Computed values

With HSE12s+SOC, we obtain for CaLiYIn (F-43m) a lowest Γ-point phonon frequency excluding acoustic modes (imaginary reported as negative) of 114.0 cm-1.

Calculations on cubic Br6SnSr (Fm-3m, No. 225) with PBEsol yield a lowest Γ-point phonon frequency excluding acoustic modes (imaginary reported as negative) of -35.08 cm-1.

Calculations on monoclinic Na2PbS3SeTh (Pm, No. 6) with r²SCAN yield a lowest Γ-point phonon frequency excluding acoustic modes (imaginary reported as negative) of 40.66 cm-1, a one-third of the trace of the high-frequency dielectric tensor of 5.679 and a mean long-wavelength refractive index of 2.383.

Calculations on Hf2SnS2Se4 (P3m1) (+1.5% biaxial strain in the (0001) plane) with PET-OMAD-S+D3(BJ) (machine-learned potential) yield a lowest Γ-point phonon frequency excluding acoustic modes (imaginary reported as negative) of 24.15 cm-1.

With MACE-MPA-0 (machine-learned potential), we obtain for L12 Au3Li a lowest Γ-point phonon frequency excluding acoustic modes (imaginary reported as negative) of 74.32 cm-1.

Calculations on alpha-Ti (P63/mmc) (+3% shear strain between [11-20] and [1-100]) with PET-OMat-S (machine-learned potential) yield a lowest Γ-point phonon frequency excluding acoustic modes (imaginary reported as negative) of 102.0 cm-1.

With rVV10, we obtain for VSn2S2Se4 (P3m1) (on the lattice of TaSn2S2Se4) a lowest Γ-point phonon frequency excluding acoustic modes (imaginary reported as negative) of -118.3 cm-1.

Calculations on tetragonal P2ScTaTi2 (I4mm, No. 107) with PET-MAD-S 1.6 (machine-learned potential) yield a lowest Γ-point phonon frequency excluding acoustic modes (imaginary reported as negative) of 131.5 cm-1.

With PET-OMAD-S (machine-learned potential), we obtain for tetragonal Cu4O4SSe3Y4 (P4mm, No. 99) a lowest Γ-point phonon frequency excluding acoustic modes (imaginary reported as negative) of 55.73 cm-1.

Calculations on GeIn4STe6 (P-3m1) (on the lattice of GeAs4STe6) with r2SCAN+rVV10 yield a lowest Γ-point phonon frequency excluding acoustic modes (imaginary reported as negative) of -82.75 cm-1.

Calculations on tetragonal TlV2 (I4/mmm, No. 139) with PBEsol yield a lowest Γ-point phonon frequency excluding acoustic modes (imaginary reported as negative) of 135.6 cm-1.

With r²SCAN, we obtain for tetragonal GaMnZn (P4/nmm, No. 129) a lowest Γ-point phonon frequency excluding acoustic modes (imaginary reported as negative) of 90.31 cm-1.

With r²SCAN, we obtain for rhombohedral AlBGa2N4 (R3m, No. 160) a lowest Γ-point phonon frequency excluding acoustic modes (imaginary reported as negative) of 105.1 cm-1.

With rVV10, we obtain for trigonal Hf3Pt2SSe9 (P3m1, No. 156) (-1% axial strain in the [1-100] direction) a lowest Γ-point phonon frequency excluding acoustic modes (imaginary reported as negative) of 12.67 cm-1.

Calculations on tetragonal CdHgS4Zn2 (P-42m, No. 111) with PET-OMAD-S (machine-learned potential) yield a lowest Γ-point phonon frequency excluding acoustic modes (imaginary reported as negative) of 42.42 cm-1.

With PBEsol, we obtain for Ag2PtF6 (R-3) (+1.5% shear strain between [1-100] and [0001]) a lowest Γ-point phonon frequency excluding acoustic modes (imaginary reported as negative) of 32.31 cm-1, a one-third of the trace of the high-frequency dielectric tensor of 3.362 and a mean long-wavelength refractive index of 1.834.

Calculations on trigonal AsP (P-3m1, No. 164) (at a pressure of 6 GPa) with r2SCAN+D3(BJ) yield a lowest Γ-point phonon frequency excluding acoustic modes (imaginary reported as negative) of 63.64 cm-1.

Calculations on TiFe4Pd (F-43m) with PBEsol (remark: doubtful) yield a lowest Γ-point phonon frequency excluding acoustic modes (imaginary reported as negative) of 157.7 cm-1.

Calculations on monoclinic La2LiNbO6 (P2_1/c, No. 14) (biaxial ε∥ = +0.5%, (001) plane) with r²SCAN yield a lowest Γ-point phonon frequency excluding acoustic modes (imaginary reported as negative) of 66.23 cm-1, a one-third of the trace of the high-frequency dielectric tensor of 4.577 and a mean long-wavelength refractive index of 2.139.

With PBEsol, we obtain for tetragonal BrCl5Cs2Po (I4mm, No. 107) a lowest Γ-point phonon frequency excluding acoustic modes (imaginary reported as negative) of 27.80 cm-1, a one-third of the trace of the high-frequency dielectric tensor of 3.402, a mean long-wavelength refractive index of 1.845 and a signed birefringence (nε − nω) of 0.041.

With PET-MAD-S 1.6 (machine-learned potential), we obtain for orthorhombic Al3PbTa2 (Fmmm, No. 69) a lowest Γ-point phonon frequency excluding acoustic modes (imaginary reported as negative) of -36.51 cm-1.

With r²SCAN, we obtain for rhombohedral Ag2Cl6NaY (R-3, No. 148) a lowest Γ-point phonon frequency excluding acoustic modes (imaginary reported as negative) of 32.60 cm-1, a one-third of the trace of the high-frequency dielectric tensor of 3.023, a mean long-wavelength refractive index of 1.739 and a signed birefringence (nε − nω) of -0.152.

Calculations on tetragonal N3Ti2Y (I4/mmm, No. 139) (at a pressure of 1.5 GPa) with HSE06 yield a lowest Γ-point phonon frequency excluding acoustic modes (imaginary reported as negative) of 180.6 cm-1.

With MACE-MPA-0 (machine-learned potential), we obtain for Ta4NbCN4 (P3m1) a lowest Γ-point phonon frequency excluding acoustic modes (imaginary reported as negative) of 57.53 cm-1.

With PET-MAD-S 1.6 (machine-learned potential), we obtain for tetragonal NbTa4W (P4/mmm, No. 123) a lowest Γ-point phonon frequency excluding acoustic modes (imaginary reported as negative) of 60.53 cm-1.

Calculations on orthorhombic Al3N2P (Imm2, No. 44) (biaxial ε∥ = +0.8%, (001) plane) with r²SCAN yield a lowest Γ-point phonon frequency excluding acoustic modes (imaginary reported as negative) of 200.4 cm-1.

Calculations on KRbMg3GeP4 (P2) (+1.2% uniaxial strain along [001]) with r²SCAN yield a lowest Γ-point phonon frequency excluding acoustic modes (imaginary reported as negative) of 52.22 cm-1.

With r²SCAN, we obtain for Al4PAsSb2 (P-4m2) a lowest Γ-point phonon frequency excluding acoustic modes (imaginary reported as negative) of 65.62 cm-1.

With PET-MAD-S 1.6 (machine-learned potential), we obtain for tetragonal Cs2Li2SSe (P4mm, No. 99) a lowest Γ-point phonon frequency excluding acoustic modes (imaginary reported as negative) of 59.10 cm-1.

Calculations on Rb6OTe2 (Fm-3m) with N12 yield a lowest Γ-point phonon frequency excluding acoustic modes (imaginary reported as negative) of 22.39 cm-1 and a signed birefringence (nε − nω) of 0.000.

Calculations on cubic CMgY3 (Pm-3m, No. 221) with LDA yield a lowest Γ-point phonon frequency excluding acoustic modes (imaginary reported as negative) of 99.05 cm-1.

Calculations on monoclinic CdPb2S2Se (Cm, No. 8) (biaxial ε∥ = +2%, (001) plane) with r²SCAN yield a lowest Γ-point phonon frequency excluding acoustic modes (imaginary reported as negative) of 35.91 cm-1, a one-third of the trace of the high-frequency dielectric tensor of 10.15 and a mean long-wavelength refractive index of 3.186.